Simulation summary

compound  space group  system  theory  result
NbReS3Te  P3m1, #156  -  LDA  density of states within about 0.2 eV of the Fermi level 0.581 states/eV per atom
TiWAl4  Amm2  -1% uniaxial strain along [001]  PBEsol  density of states within about 0.2 eV of the Fermi level 0.590 states/eV per atom; energy relative to the unstrained cell 0.603 meV/atom; uniaxial stress, positive in tension -1.382 GPa